DFT results

Calculations on BaYFe$_{4}$Si$_{4}$ (P4/mmm) with r2SCAN yield a maximum on-site magnetic moment of 2.04 μB, a μ_0M_s of 0.00 T, an absolute spin polarisation at the Fermi level of 0.00 % and an energy of the lowest non-ferromagnetic order relative to the ferromagnetic state of -26.6 meV per magnetic atom.
Calculations on Hf$_{3}$GeC$_{2}$ (10$\bar{1}$4) (R$\bar{3}$m) with r2SCAN yield an E$_{vac}$ − E$_{F}$ of 3.8 eV.
With GW (G0W0@r2SCAN), we obtain for CsSc$_{3}$In$_{3}$(NO$_{2}$)F$_{20}$ (P$\bar{1}$) (start: r²SCAN) a theoretical bandgap energy of 8.6 eV.
With PBEsol+DMFT at 600 K with a fixed double counting, paramagnetic, we obtain for Co$_{2}$PdGa$_{3}$ (P$\bar{3}$m1) (double counting: fixed, bands: pbesol, kelvin: 600) a paramagnetic DMFT band gap of 0.0 eV, a DFT+DMFT mass enhancement factor of 1.75, a coefficient of the T-linear electronic heat capacity per formula unit in DMFT of 26.5 mJ/(mol K²), a largest long-lived local moment along one axis in paramagnetic DMFT of 0.44 μB and a largest instantaneous local magnetic moment along one axis from DMFT of 1.42 μB.
With r2SCAN+U+rVV10, we obtain for PbCuO2 (P-3m1) a mass per unit volume of 7.48 g/cm³ and an energy relative to competing phases of 155 meV/atom.
Calculations on InAlTe$_{2}$ (R3m) with r2SCAN+rVV10 yield a theoretical bandgap energy of 0.9 eV.
Calculations on WS$_{4}$ (Pc) with r2SCAN+rVV10 yield a mass per unit volume of 3.73 g/cm³, an energy relative to competing phases of 352 meV/atom and a crystal binding energy relative to isolated atoms of 4.34 eV atom⁻¹.
With r2SCAN+rVV10, we obtain for GeSi$_{2}$P$_{4}$ (C2/m) an atomic volume of 21 Å3/atom.
With HSEsol, we obtain for Cs$_{4}$Sb$_{2}$IBrCl$_{10}$ (Cmmm) a magnetic moment of 0.0 μB per atom.
With r2SCAN+rVV10, we obtain for CaAuBi (F-43m) a mass per unit volume of 9.15 g/cm³, an energy relative to competing phases of -94 meV/atom, a crystal binding energy relative to isolated atoms of 3.65 eV atom⁻¹ and a N(E$_{F}$) of 0.09 per eV per atom.
With r2SCAN+U, we obtain for Cr$_{3}$O$_{5}$ (C2/c) a G of 115 GPa and an elastic modulus of 293 GPa.
Calculations on SiP$_{2}$ON$_{4}$ (P2$_{1}$) (no spin) with r2SCAN+rVV10 yield an atomic volume of 11 Å3/atom.